DFT results

When ordered ScMg₀.₅Cd₀.₅AlO₄ (Pm) (same cell size and shape as Sc₂MgCdGa₂O₈) is calculated with PBE, the electron effective mass m* is 0.44 m_e.
We ran PBE on ordered AlP₀.₅As₀.₅ (R3m) and found that its electron effective mass m* is 0.33 m_e.
When K₄ZnAsP (R3m) (ε_[11-20] = +3%, uniaxial) is calculated with r²SCAN, the electron effective mass m* is 0.28 m_e.
When Al₂ZrO₅ (Cmcm) (strained +2.25% in shear between [100] and [001]) is calculated with PBEsol (remark: doubtful), the electron effective mass m* is 1.52 m_e.
We ran LDA on Al₇Ga₂P₃As₆ (Cm) (-4.5% strain along [100], no Poisson relaxation) and found that its electron effective mass m* is 0.33 m_e.
We ran PBEsol on ordered Hf₀.₂₅Ti₀.₇₅O₂ (I-42m) (remark: doubtful) and found that its electron effective mass m* is 1.15 m_e.
When GaScCl6 (R3) is calculated with PBE+D3(BJ), the electron effective mass m* is 1.65 m_e.
When paratellurite (TeO₂) (+3% (100) biaxial strain, out-of-plane dimension fixed) is calculated with PBEsol, the electron effective mass m* is 0.90 m_e.
When GeSi₂O₆ (C222) (ε_[001] = +1%, uniaxial) is calculated with PBEsol, the electron effective mass m* is 0.54 m_e.
When SiO₂ (Ima2) ((001) biaxial strain, ε = -0.8%) is calculated with PBEsol, the electron effective mass m* is 0.61 m_e. In the lab, SiO2 (amorphous) shows an electron mass of 0.5 m_e (film, tunnelling effective mass, thermally grown thin oxide, Fowler-Nordheim tunnelling).
We ran PBE on Sc₃InAl₂N₆ (P4mm) and found that its electron effective mass m* is 0.25 m_e.
We ran GLLB-SC on Li₂CuTeS₃I (Cm) ((010) biaxial strain, ε = +2%) and found that its electron effective mass m* is 0.43 m_e.
When La2ZnHfO6 (Fm-3m) is calculated with PBEsol, the electron effective mass m* is 0.64 m_e.
When a 2D slab of SnBiInTe₄ (biaxial in-plane strain ε = +1.5%) is calculated with PBE, the electron effective mass m* is 0.27 m_e.
We ran optB88-vdW on ordered GeS₀.₂₅Se₀.₂₅Te₀.₅ (Pm) and found that its electron effective mass m* is 0.35 m_e.
We ran BLYP on ordered Ge₀.₅Si₀.₅O₂ (P321) (under 9 GPa pressure) and found that its electron effective mass m* is 0.53 m_e.
We ran PBEsol on a 2D slab of ordered W₀.₅Mo₀.₅S₁.₇₅Se₀.₂₅ (biaxial in-plane strain ε = +2%) and found that its electron effective mass m* is 0.35 m_e.
When SbBN2 (P-3m1) is calculated with LDA (remark: doubtful), the electron effective mass m* is 0.74 m_e.
When CdZnTe2 (P-4m2) (-3% biaxial strain in the (001) plane, other dimensions held) is calculated with PW91, the electron effective mass m* is 0.08 m_e.
When ordered Ga₀.₅Al₁.₅O₃ (Cm) (ε_[100] = -1%, uniaxial) is calculated with PBE, the electron effective mass m* is 0.35 m_e.
When Li2TaNbO6 (R3) (+2% uniaxial strain along [0001]) is calculated with LAK (remark: doubtful), the electron effective mass m* is 1.37 m_e.
When a 2D slab of Sn₃S₄Se₂ is calculated with GLLB-SC (remark: doubtful), the electron effective mass m* is 0.37 m_e.
When Sc2InN3 (P-3m1) (+2.4% shear strain between [0001] and [1-100]) is calculated with PBEsol, the electron effective mass m* is 0.34 m_e.
When ordered W₀.₅Mo₀.₅SSe (P3m1) (+2% strain along [11-20], no Poisson relaxation) is calculated with GLLB-SC (remark: doubtful), the electron effective mass m* is 0.58 m_e.